Zr6Ni2ON (C2/m) was studied in DFT-r2SCAN, where its mean nearest-neighbour (NN) distance of oxygen for a coordination number of 6 equals 2.307 Å and its mean nearest-neighbour (NN) distance of nitrogen for a coordination number of 6 equals 2.277 Å. Rb2Ra2S2O (Cm) was studied in DFT-HSE06, where its mean nearest-neighbour (NN) distance of oxygen for a coordination number of 6 equals 3.017 Å and its mean nearest-neighbour (NN) distance of sulfur for a coordination number of 6 equals 3.242 Å.